First-principles data

Ir(Me-amd)(CO)2 adsorbed on Ir(111) precovered with 23.6 B per nm², 1.61 nm² cell, Me-amd: N,N'-dimethylacetamidinate / RPBE//rev-vdW-DF2 (remark: the same calculation in rev-vdW-DF2 missed its lab check on clean surfaces; the surface itself rearranges; the layer rearranges into a higher form than its reference, and a lower one may exist; the search may have missed a lower arrangement of the layer) / adsorption energy (negative if bound) -1.18 eV / change in adsorption energy from the clean surface (positive if weaker) 0.28 eV
adsorbed SiH4 on tetragonal MoSi2(112) (Si termination, 8.1 Cl/nm² preadsorbed), periodic surface cell of 1.24 square nanometres / r2SCAN+rVV10//rev-vdW-DF2 (remark: the same calculation in rev-vdW-DF2 missed its lab check on clean surfaces; the surface itself rearranges; the layer has a lower arrangement that the search missed; may include a further rebuilding of the surface) / adsorption energy (negative if bound) -0.25 eV / change in adsorption energy from the clean surface (positive if weaker) -0.03 eV
N2H4 adsorbed on GaN(0001), with OH on three in four of the top Ga atoms and H2O on the rest, coverage 0.95 per nm², intact / ωB97M-V//r2SCAN+rVV10 (remark: not checked against measurements; the slab has an unscreened polarization field; the surface is metastable, as it has a lower form; at best metastable, as a reacted form is lower in r2SCAN+rVV10) / adsorption energy (negative if bound) -0.68 eV
IrCl(CO)3 adsorbed on (110)-oriented, Al/Ir-terminated IrAl after prior adsorption of 7.8 H atoms per nm², periodic surface cell of 1.02 square nanometres / RPBE//rev-vdW-DF2 (remark: the same calculation in rev-vdW-DF2 missed its lab check on clean surfaces; a bond is so stretched that an adsorbate may be little more than its pieces; an adsorbed state may be short-lived) / adsorption energy (negative if bound) -1.43 eV
NbF5/NbSi2(10-12) (Si-terminated, Si precoverage 13.7 nm⁻²), periodic surface cell of 1.53 square nanometres / optB88-vdW//rev-vdW-DF2 (remark: the same calculation in rev-vdW-DF2 missed its lab check on clean surfaces; a ligand has nearly left the adsorbed molecule; the layer has a lower arrangement that the search missed) / adsorption energy (negative if bound) -0.96 eV / change in adsorption energy from the clean surface (positive if weaker) -0.18 eV
hexafluoroacetylacetone (enol) adsorbed on aminated monoclinic HfO2(001), with 3.8 bridging NH2 and 3.8 bridging OH per nm², coverage 0.95 per nm², intact / HSE06-D3//r2SCAN+rVV10 (remark: not checked against measurements; the surface is metastable, as it has a lower form; at best metastable, as a reacted form is lower in r2SCAN+rVV10; a bond of the surface opens) / adsorption energy (negative if bound) -1.18 eV
CH4 on the Si/Ti-terminated (0001) surface of Ti5Si3 / r2SCAN+rVV10//rev-vdW-DF2 (remark: the same calculation in rev-vdW-DF2 missed its lab check; run without spin, with rev-vdW-DF2's change with spin added; the program warned about an electronic state) / adsorption energy (negative if bound) -0.28 eV
Si(OEt)4 adsorbed on fluorinated rutile SnO2(110), with 4.7 terminal F and 4.7 bridging F per nm², not dissociated, surface concentration 0.78E14 cm-2 / rev-vdW-DF2//r2SCAN+rVV10 (remark: not checked against measurements; the gap nearly closes, so it's sensitive to the cell and method; depends on the slab's thickness) / adsorption energy (negative if bound) -0.86 eV
dicobalt hexacarbonyl tert-butylacetylene adsorbed on bare InP(110), not dissociated, surface concentration 0.68E14 cm-2 / rev-vdW-DF2//r2SCAN+rVV10 (remark: the same calculation in r2SCAN+rVV10 missed its lab check) / adsorption energy (negative if bound) -0.69 eV
adsorbed CO on the mixed Co/Si-terminated (100) surface of CoSi with a CO precoverage of 3.4 per nm², periodic surface cell of 1.17 square nanometres / rev-vdW-DF2 (remark: this method missed its lab check on clean surfaces) / adsorption energy (negative if bound) -2.10 eV / change in adsorption energy from the clean surface (positive if weaker) -0.02 eV
GeH4 on OH/H-terminated Ge(100)-(2×1), one of each per dimer, with the OH groups all on one side of the dimer row, not dissociated, surface concentration 0.78E14 cm-2 / RPBE-D3//r2SCAN+rVV10 (remark: not checked against measurements) / adsorption energy (negative if bound) -0.26 eV
SiCl2* on SiCl-precovered Ni-terminated δ-Ni2Si(100) (cell axes ordered b < a < c, 5.7 SiCl per nm²), periodic surface cell of 1.05 square nanometres / optB88-vdW//rev-vdW-DF2 (remark: the same calculation in rev-vdW-DF2 missed its lab check on clean surfaces; the layer rearranges into a higher form than its reference, and a lower one may exist) / adsorption energy (negative if bound) -2.19 eV / change in adsorption energy from the clean surface (positive if weaker) 0.37 eV
RuO4 adsorption on the pristine TiN(111) slab with Ti termination, not dissociated, surface concentration 1.08E14 cm-2 / r2SCAN+rVV10 (remark: this method missed its lab check; partly dissociated, with a bond stretched by over 18%; may include a change of the slab's magnetic state; the slab's magnetism is unchecked; the slab's magnetism is probably much exaggerated; at best metastable, as a reacted form is lower in r2SCAN+rVV10) / adsorption energy (negative if bound) -12.25 eV
TiI4 on Si-terminated C54 TiSi2(111) with 5.9 preadsorbed I atoms per nm², periodic surface cell of 1.36 square nanometres / optB88-vdW//rev-vdW-DF2 (remark: the same calculation in rev-vdW-DF2 missed its lab check on clean surfaces; the layer has a lower arrangement that the search missed) / adsorption energy (negative if bound) -0.80 eV
SiH3F on the Ni/Si-terminated NiSi(010) surface (b < a < c setting) / RPBE//rev-vdW-DF2 (remark: the same calculation in rev-vdW-DF2 missed its lab check) / adsorption energy (negative if bound) -0.30 eV / formation energy (against HF(g), SiH4(g) and H2(g)) -1.28 eV
hexafluoroacetylacetone (enol) adsorbed on amorphous Al2O3 with 7.2 F per nm², coverage 0.90 per nm², intact / r2SCAN+rVV10 (remark: not checked against measurements; one small patch, and a learned potential made the glass; the surface is metastable, as it has a lower form) / adsorption energy (negative if bound) -1.51 eV
WCl5 adsorbed on hydroxylated bixbyite Y2O3(111), with 3.1 bridging OH per nm², coverage 0.52 per nm², intact / rev-vdW-DF2//r2SCAN+rVV10 (remark: not checked against measurements; at best metastable, as a reacted form is lower in r2SCAN+rVV10; a bond of the surface opens) / adsorption energy (negative if bound) -3.63 eV
I adsorbed on the Si-terminated (112) surface of tetragonal WSi2 with 12.9 preadsorbed O atoms per nm², periodic surface cell of 1.24 square nanometres / rev-vdW-DF2 (remark: this method missed its lab check on clean surfaces; the surface itself rearranges; may include a further rebuilding of the surface) / adsorption energy (negative if bound) -2.17 eV / change in adsorption energy from the clean surface (positive if weaker) 0.58 eV
Co(CO)4 adsorbed on Si-terminated CoSi2(111) precovered with 5.4 CH3 per nm², 1.12 nm² cell / rev-vdW-DF2 (remark: this method missed its lab check on clean surfaces; the surface itself rearranges) / adsorption energy (negative if bound) -1.97 eV / change in adsorption energy from the clean surface (positive if weaker) -0.08 eV
Ru(CO)4 adsorbed on Ru(0001) precovered with 10.1 O per nm², 1.59 nm² cell / rev-vdW-DF2 (remark: this method missed its lab check on clean surfaces; a ligand is bound by another atom than usual) / adsorption energy (negative if bound) -2.77 eV
H2O on Mo(321) in the presence of preadsorbed Cp (2.4 × 10¹⁴ cm⁻²), periodic surface cell of 1.67 square nanometres / rev-vdW-DF2 (remark: this method missed its lab check on clean surfaces; the layer has a lower arrangement that the search missed) / adsorption energy (negative if bound) -0.60 eV
CO on AlN(0001) with the top Al atoms 75% OH- and 25% H2O-covered, not dissociated, surface concentration 1.00E14 cm-2 / r2SCAN+rVV10 (remark: not checked against measurements; the slab has an unscreened polarization field; the surface is metastable, as it has a lower form) / adsorption energy (negative if bound) -0.17 eV
RhCl(CO)2 adsorbed on Rh(100) / r2SCAN+rVV10//rev-vdW-DF2 (remark: the same calculation in rev-vdW-DF2 missed its lab check; some starts fell apart, so it may be short-lived) / adsorption energy (negative if bound) -4.56 eV / formation energy (against Rh(s), CH4(g), H2O(g), HCl(g) and H2(g)) 1.09 eV
pyridine adsorbed on bare anatase TiO2(001), not dissociated, surface concentration 0.78E14 cm-2 / ωB97M-V//r2SCAN+rVV10 (remark: the real surface's reconstruction is left out; the surface is metastable, as it has a lower form; a bond of the surface opens) / adsorption energy (negative if bound) -1.61 eV